Calculated properties

compound; space group; case; theory; remark; result
wurtzite ZnO with Na on 25% of the cation sites and Ga on 25% of the cation sites; -; stress-free, one quasi-random Zn24Na12Ga12O48 cell, single domain; r2SCAN+rVV10; "not checked against measurements; the gap is narrow, which makes responses unsure"; "piezoelectric constant e33 1.24 C/m²; piezoelectric constant e31 -0.55 C/m²; piezoelectric constant e15 -0.46 C/m²; piezoelectric constant e31,f of a clamped film -1.24 C/m²"
bare Au(111); -; ordered monolayer of the phosphonic acid C12H27O3P (R-PO(OH)2 → RPO3H* + ½ H2, R = dodecyl), 3.43 molecules per nm², 1 per cell; BEEF-vdW on rev-vdW-DF2 geometries; "not checked against measurements; without the herringbone reconstruction"; "reaction energy per molecule (from the uncoated surface and the gas, negative if favourable) -0.79 eV; work function of the uncoated surface 5.35 eV"
4H-silicon carbide; -; carbon-site strontium, on the 2a site with 4 Si neighbours at a mean 1.89 Å; r2SCAN with HSE06 band edges; "a lower state may be missing; an unsure finite-size correction"; "zero phonon line (hole capture at charge +2) 1.64 eV; relaxation energy (hole capture at charge +2) 0.30 eV; mean phonon energy (hole capture at charge +2) 81 meV; lower bound on the Huang Rhys factor (hole capture at charge +2) 3.7; classical barrier to nonradiative capture (hole capture at charge +2) 1.51 eV; emission width at 300 K (hole capture at charge +2) 0.38 eV"
Si4O5N2 in non-crystalline form; -; one HCl molecule, at one cell's lowest site, centred 2.81 Å from the nearest atom of the undisturbed glass, closest contact H to O 1.69 Å; rev-vdW-DF2 on r2SCAN+rVV10 geometries; "not checked against measurements; a learned potential made the glass; for the intact gas, which may also react with the glass"; solution energy (from the free gas, negative if bound) -0.13 eV
CH2CCH* dissociation to CHCCH* + H* at the (110) surface of tungsten; -; -; harmonic transition-state theory on RPBE//rev-vdW-DF2; -; "log10 of the forward rate constant in s⁻¹ (200 °C) 3.5; log10 of the forward rate constant in s⁻¹ (300 °C) 5.2; log10 of the forward rate constant in s⁻¹ (400 °C) 6.4; log10 of the backward rate constant in s⁻¹ (300 °C, per site at unit coverages) 3.4"
dried amorphous SiO2, with strained, exposed Si and 1.4 free OH per nm²; -; (tert-butyl)phosphine adsorbed, 1.45 nm² cell; r2SCAN+rVV10; "one patch of a glass that a learned potential made; the slab has a lower form"; "shortest distance from the molecule's P to the surface's Si 2.32 Å; net Bader charge of the adsorbed molecule 0.13 e"
rhombohedral Sb2Te3; R-3m; Cl on Te's site, on the 3a site with 6 Sb neighbours at a mean 3.17 Å, in the growth that favours it most, with chemical potentials relative to the elements of -1.46 eV for Cl and -0.22 eV for Te; r2SCAN+rVV10 with HSE06 band edges; "an unsure finite-size correction; not checked against measurements"; "formation energy with Fermi level at valence band top (charge +1) 0.19 eV; formation energy with Fermi level at valence band top (charge -1) 1.14 eV; formation energy with Fermi level in mid gap 0.40 eV"
cleavage of CH2CCHC* into CH2C* and CHC* on PtSi(011) terminated by Si (axis convention b < a < c); -; -; harmonic transition-state theory on RPBE//rev-vdW-DF2; -; "log10 of the forward rate constant in s⁻¹ (200 °C) -2.5; log10 of the forward rate constant in s⁻¹ (300 °C) 0.6; log10 of the forward rate constant in s⁻¹ (400 °C) 2.7"
gas-phase reaction TaCl2 → TaCl + Cl; -; -; ωB97M-V//PBE0-D3(BJ); "unsure, as CCSD(T) disagrees; a ground state's spin is unsure; spin-orbit coupling is treated only roughly; the program warned about an electronic state"; "bond dissociation enthalpy at 298 K 507.6 kJ/mol; Gibbs energy of reaction at 298 K and 1 bar 473 kJ/mol; Gibbs energy of reaction at 500 K and 1 bar 447 kJ/mol; Gibbs energy of reaction at 700 K and 1 bar 422 kJ/mol"
germanium (Ge); -; phosphorus interstitial, charge +1; r²SCAN; -; "on-site force constant of P (softest direction) 6.1 eV/Å²; on-site force constant of P (intermediate direction) 12.0 eV/Å²; on-site force constant of P (stiffest direction) 15.2 eV/Å²"
SiCl4 on an AlN(0001) slab with OH on three out of four top Al atoms and H2O on the others; -; coverage 1.00 per nm², intact; HSE06-D3//r2SCAN+rVV10; "not checked against measurements; partly dissociated, with a bond stretched by over 18%; the slab has an unscreened polarization field; the surface is metastable, as it has a lower form; a bond of the surface opens"; adsorption energy (negative if bound) -0.86 eV
gas-phase dissociation PH2(OMe) → PH(OMe) + H; -; -; r2SCAN-D4//ωB97X-D3(BJ); not checked against measurements; bond dissociation energy at 0 K 3.15 eV